MoReS₄ [Cm]
functional: optB88-vdW
N(E) within ~0.2 eV of E_F: 0.504 states/eV per atom